DFT results

r²SCAN+rVV10//rev-vdW-DF2 predicts that HCHO adsorbed on Si/Ti-terminated C54-TiSi2(131) (axes a < b < c) (remark: the same calculation in rev-vdW-DF2 missed its lab check on binding energies) has a harmonic free energy of adsorption at 10 Pa and 200 °C of -1.15 eV, a harmonic free energy of adsorption at 10 Pa and 300 °C of -0.89 eV and a harmonic free energy of adsorption at 10 Pa and 400 °C of -0.63 eV.
optB88-vdW//rev-vdW-DF2 gives TaBr4 on Al-terminated Al3Ta(110) (remark: the same calculation in rev-vdW-DF2 missed its lab check on binding energies) a harmonic free energy of adsorption at 10 Pa and 200 °C of -1.89 eV, a harmonic free energy of adsorption at 10 Pa and 300 °C of -1.59 eV and a harmonic free energy of adsorption at 10 Pa and 400 °C of -1.30 eV.